First-principles data

clean Si0.75Ge0.25(001)-2×1, band of the Si-H stretch of SiH bonded to Ge and two Si (one mode per cell) at the reacting site after the step Si2H6(g) → Si2H5* + H* (at the two atoms of one dimer (bare Si and bare Si)), 2.4 nm² cell by DFT-PBEsol (remark: not checked against measurements; the product may have lower forms; rough, from few k-points) -> infrared intensity (per cell, summed over both in-plane directions) 6.1 km/mol